Simulation summary

amorphous Ta2O5 with 4.7 OH per nm², reaction O-H* + HfCp(NMe2)3 → O-Hf(C5H5)(NMe2)2* + HNMe2 (first ligand exchange), 1.27 nm² cell by r²SCAN+rVV10 (remark: this method missed its lab check on barriers; no saddle was found; one patch of a glass that a learned potential made; the barrier from the intact adsorbed state is unknown) → activation barrier (from the start of the path) 0.00 eV, overall barrier (largest rise from any state to a later one, desorption included) 1.00 eV
(101) surface of α-cristobalite SiO₂ with a single-silanol density of 4.9 nm⁻², C atom (in C8H22HfN3; bonded to 2 H, N and C; one of 4 alike) of the adsorbed product of the step O-Hf(NEt2)3* + NH3 → O-Hf(NH2)(NEt2)2* + HNEt2 (earlier: Hf(NEt2)4 binds at O-H and loses NEt2 as HNEt2), coverage 0.61 × 10¹⁴ cm⁻² by HSE06 ΔSCF on r²SCAN+rVV10 geometries (remark: not checked against measurements; the product may have lower forms) → core-level C 1s binding-energy shift (relative to C bonded to 2 H, N and C in gaseous Hf(NEt2)4) 0.13 eV